DFT results

cubic tantalum (space group Im-3m, no. 229), suspended 1.33 nm diameter [110]-oriented nanowire, 36 atoms per unit cell / RPBE on rescaled r2SCAN geometries (remark: functionals differ widely on its moments) / N(E_F): 1.38 states/(eV atom)
aqueous [Cu(SO4)(H2O)3]⁻, roughly tetrahedral, singlet, ligand bound by 1 sulfuryl O; ligand, in any protonation state: sulfate / ωB97M-V/SMD//B3LYP-D4 with no outer waters / Wiberg bond order from Cu to the ligand's sulfuryl O: 0.18 / lowest Cu–OH2 Wiberg bond index: 0.06 / largest Cu–O(water) Wiberg bond index: 0.15